* cubic KCl(110)/rhombohedral KLaO₂(10-14) interface, coincidence cell 2: r2SCAN+rVV10 with HSE06 band edges valence offset (film less substrate) -1.93 eV, conduction offset (film less substrate) -0.462 eV
* cubic MgAl₂O₄(110)/perovskite CaSnO₃(001) stack: r2SCAN+rVV10 work of separation 2.69 J/m², shortest distance across 1.79 Å, interface dipole 0.398 eV